Computed values

At the PET-OMat-S (machine-learned potential) level, an ultrathin sheet of NbSeTe shows an average in-plane Young's modulus of the sheet of 39.65 N/m. At the MACE-MPA-0 (machine-learned potential) level, an ultrathin sheet of InF (remark: doubtful: it relaxed to a cell whose proportions differ from the given one's by over 8%) shows an average in-plane Young's modulus of the sheet of 15.48 N/m. At the GGA-PBEsol level, a sheet of Ga2TeSe shows an average in-plane Young's modulus of the sheet of 63.64 N/m.